Compound	Space group	Method	Remark	E_form [eV atom⁻¹]
KTlI₂	P3̄m1	MACE-MPA-0 (machine-learned potential)	-	-1.20
CsCr₂P₂	I4/mmm	DFT-PBEsol	-	-0.38
BaSrNiO₃	Imm2	DFT-PBEsol	-	-2.12
Ga₄N₃F₃	C2	PET-MAD-S 1.6 (machine-learned potential)	-	-1.29
PbGeSeTe	R3m	DFT-PBEsol	-	-0.29
Al₂CoNi	P4/mmm	DFT-PBEsol	-	-0.64
ordered Ga₀.₅Al₀.₅Sb	F4̄3m	rSCAN	doubtful: it includes the strain energy of another functional's geometry	-0.25
BAl3N4	P3m1	WC	doubtful: it includes the strain energy of another functional's geometry	-1.25
In2TeSe	P4/mmm	DFT-PBEsol	-	-0.15
InAu₃Se₂	Pmmm	PBE+D4	doubtful: it includes the strain energy of another functional's geometry	0.34
NbMoN₂	P3̄m1	DFT-PBEsol	-	-0.92
TaTiRe₂	P2/m	DFT (r2SCAN)	doubtful: it includes the strain energy of another functional's geometry	-0.33
ordered Rb₀.₅Li₀.₅NbO₃	R3	DFT-PBE	-	-2.57
LiYTa	P6₃/mmc	PET-OMat-S (machine-learned potential)	-	0.45
ordered MgZr₀.₅Ti₀.₅O₃	R3	DFT-PBEsol	-	-3.07
AuCu₃Sn₄	P2/m	SevenNet-l3i5 (machine-learned potential)	-	-0.05